Formula  Symmetry  Case  Theory  Remark  Electron affinity (EA) [eV]
monoclinic Hf2ZrS4Se2  Cm  ultrathin sheet, 1L  r²SCAN+rVV10  -  5.1
RbMnO4  Pnma  (001) surface, 3.8 Å film  r²SCAN  -  5.2
hexagonal La2PtSe(11-20) surface  P6_3/mmc  t_film = 4.1 Å  HSE  doubtful: this k-mesh is coarse for a metal  3.0
rhombohedral ordered In0.8Ga0.2As0.6Sb0.4(11-20) surface  R3m  t_film = 4.4 Å  r²SCAN  -  3.6